Simulation summary

## Ba16Sn7CS32 in P1
r2SCAN+rVV10 results
vertical energy spacing from the valence band edge to the next band below: 0.06 eV
minimum splitting between the top two valence bands near the VBM: 0.02 eV
magnitude of the exchange splitting of the valence band edge: 0.00 eV

## Lu3Pd2Ga9 in Immm, (123) surface
PBEsol results
electron work function: 4.29 eV

## BaCr(PO4)2 in #12
r2SCAN+U results
E_form: -2.68 eV/atom

## Ba6Hf5S16 in #139
HSE06 results
calculated bandgap energy: 1.34 eV

## PtSn15Te16 in Im-3m
r2SCAN+rVV10 results
average volume per atom: 30.8 Å³ per atom

## Ca23PdSn4O32 in Cmmm
r2SCANh results
average volume per atom: 14.2 Å³ per atom

## WBe8Sn3Si4P16 in #82
r2SCAN results
remark: the magnetic order is undecided
highest magnetic moment on any atom: 0.98 μ_B
J_s: 0.04 T

## La2ZnIrO6 in #14
r2SCAN results
bulk elastic modulus: 169 GPa